{"compound": "gaseous InMe2(OtBu)", "system": "name: (tert-butoxo)dimethylindium", "method": "ωB97X-D3(BJ)", "net atomic charge of indium in the Hirshfeld scheme [e]": 0.64, "Hirshfeld fragment charge per coordinated methyl group [e]": -0.16, "q_Hirshfeld(OtBu) [e]": -0.31}
{"compound": "m-HfO2", "system": "interstitial N neighboring interstitial N, charge +1, spin 1/2, about C1 symmetry, nucleus: N with 1 N at 1.31 Å, 1 O at 1.44 Å and 3 Hf at 2.31 to 2.64 Å, part of the defect, 1.31 Å from the atom with the most spin", "method": "DD-PBE0 on HSE06 geometries", "remark": "this charge is never the stable one", "¹⁴N isotropic hyperfine coupling constant [MHz]": 20.4, "¹⁴N dipolar HFCC A_dip (A∥ = A_iso + 2A_dip) [MHz]": 17.4, "¹⁴N quadrupole coupling constant e²qQ/h [MHz]": 5.65, "Voronoi spin population of the atom [electrons]": 0.284}
{"compound": "the reaction (EtCp)* + O* → cyclo[C(CHCH3)CHCHCHCH]* + OH* on Rh(211)", "method": "r2SCAN+rVV10//rev-vdW-DF2", "remark": "not checked against measurements; the slab's lower magnetic state isn't used", "reaction energy with each species adsorbed separately [eV]": -0.61}
{"compound": "Cu2O(100) with 5.6 bridging OH per nm² (a model of copper's native oxide)", "system": "reaction [C4H9S]* + MoCl5 → Cl* + [C4H9S]MoCl4 at a full inhibitor layer of butanethiol (bound by BuSH + OH* → C4H9S* + H2O; 5.6 per nm²), 1.43 nm² cell", "method": "rev-vdW-DF2//r2SCAN+rVV10", "remark": "not checked against measurements; a higher saddle may lie on the way; a surface atom is drawn up, over an unknown barrier; from a constrained structure, not a true saddle; includes a rearrangement of the surface; the adsorbed precursor is ionized, so this holds only at about one per cell; the top may be a constrained point on the way into the layer", "activation energy from the adsorbed state [eV]": 2.98}
{"compound": "monoclinic HfZrO4", "space_group": "No. 7", "system": "Mg-for-Hf substitution, N↑ − N↓ equivalent to 0 μB at q = 0 and 1 μB at q = -1", "method": "DD-r2SCAN", "remark": "the same atoms are lower as another defect; one charge is never the lowest (negative U); one vibration describes it poorly; such values missed their lab check", "effective mode energy in charge state 0, one-dimensional 0/-1 configuration coordinate [meV]": 78, "effective mode energy in charge state -1, one-dimensional 0/-1 configuration coordinate [meV]": 36}
{"compound": "hexagonal Co", "space_group": "No. 194", "system": "cleavage along a (0001) plane doped with S at Co sites, S areal density 4.78 nm⁻², i.e. 1 per 4 in-plane primitive cells, uncharged cell, interlayer spacing 1.98 Å at the cut", "method": "DFT (PBEsol)", "normal traction T_n at rigid opening δ = 0.25 Å [GPa]": 23.8, "normal traction T_n at rigid opening δ = 0.45 Å [GPa]": 28.5, "normal traction T_n at rigid opening δ = 0.5 Å [GPa]": 28.6, "normal traction T_n at rigid opening δ = 0.65 Å [GPa]": 27.6, "normal traction T_n at rigid opening δ = 0.9 Å [GPa]": 23.1, "normal traction T_n at rigid opening δ = 1.4 Å [GPa]": 13.4}
{"compound": "the gas-phase dissociation SeHBr⁺ → SeH⁺ + Br", "method": "ωB97M-V//ωB97X-D3(BJ)", "remark": "not checked against measurements", "ΔE_diss(0 K) [eV]": 2.52}
{"compound": "gaseous TiCl3(acac)", "system": "name: (acetylacetonato)trichlorotitanium", "method": "ωB97M-V//ωB97X-D3(BJ)", "remark": "not checked against measurements", "vertical IE [eV]": 9.65, "adiabatic ionization energy (AIE) [eV]": 9.03, "EA (vertical) [eV]": 1.98}
{"compound": "rutile SnO2", "space_group": "No. 136", "system": "P-for-O substitution, charge state +5, off-site P (interstitial–vacancy-like), free-carrier scattering neglected, defect concentration 1×10²⁰ cm⁻³, directionally averaged", "method": "r2SCAN + T-matrix and Boltzmann transport", "remark": "this method missed its lab check on dopants that give free carriers; the defect's scattering is probably a little low; its structure depends on the supercell's size", "phononic thermal conductivity k_ph at 200 K [W/m·K]": 23.7, "phononic thermal conductivity k_ph at 400 K [W/m·K]": 15.3, "phononic thermal conductivity k_ph at 600 K [W/m·K]": 11.7}
{"compound": "antiperovskite Y3SnC", "system": "r²SCAN geometry", "method": "HSE06 hybrid DFT", "average Fermi velocity [×10⁵ m/s]": 5.05}
{"compound": "Ti(NH2)I on the N/Ti-terminated (100) surface of TiN", "method": "rev-vdW-DF2", "remark": "this method missed its lab check", "ΔE_form (ref. Ti(s), HI(g), NH3(g), H2(g)) [eV]": -2.86}
{"compound": "SiHCH3(ads) → SiCH3(ads) + H(ads) on Si-terminated PtSi(011) (axes b < a < c)", "method": "harmonic transition-state theory on RPBE//rev-vdW-DF2", "log10(k_f/s⁻¹) at 200 °C": 7.9, "log10(k_f/s⁻¹) at 300 °C": 8.8, "log10(k_f/s⁻¹) at 400 °C": 9.4, "log10 k_b (s⁻¹ per site, unit coverages) at 300 °C": 4.8}
{"compound": "(0001) surface of β-Si3N4 with 6.0 OH and 6.0 NH groups per square nanometre", "system": "reaction O-H* + RuCpEt(CO)2 → O-Ru(C5H5)(CO)2* + C2H6 (RuCpEt(CO)2 = dicarbonyl(cyclopentadienyl)(ethyl)ruthenium), 1.50 nm² supercell, gas pressure 10 Pa", "method": "transition-state theory on r2SCAN+rVV10", "remark": "not checked against measurements; the slab has a lower form", "E_A (Arrhenius) for volatile product desorption at 250 °C [eV]": 0.17, "log10 of the pre-exponential factor for product desorption in s⁻¹ at 250 °C": 14.0, "common logarithm of k_des in s⁻¹ for the volatile product at 250 °C": 12.4}
{"compound": "a-SiO2 with an OH site density of 4.1 sites/nm²", "system": "tetrakis(dimethylamido)hafnium adsorbed on a full inhibitor layer of butyltrihydroxysilane (bound by Si(nBu)(OH)3 + H* → SiC4H11O2* + H2O; 2.8 per nm²), less one molecule per cell,, 1.45 nm² surface unit cell", "method": "r2SCAN+rVV10", "remark": "not checked against measurements; a better pose may have been missed; one patch of a glass that a learned potential made; the slab has a lower form", "molecular adsorption energy (negative if bound) [eV]": -1.12}
{"compound": "sinoite (Si2N2O)", "system": "O antisite on the N site neighboring a N vacancy, charge 0, atom: Si with 1 O at 1.63 Å, 2 N at 1.74 to 1.76 Å and 1 Si at 2.30 Å, 2.0 Å from the defect", "method": "r2SCAN meta-GGA", "remark": "the vacancy's electrons may be shared out unevenly", "net Bader charge on Si in the ground state [e]": 2.12, "shift in the QTAIM atomic charge of Si from its value in the defect-free crystal [e]": -1.01}
{"compound": "gas-phase dissociative electron attachment e⁻ + Ta(NtBu)(NMe2)3 → Ta(NMe2)3 + NtBu⁻", "method": "ωB97M-V//ωB97X-D3(BJ)", "remark": "not checked against measurements", "thermochemical threshold at 0 K [eV]": 5.86}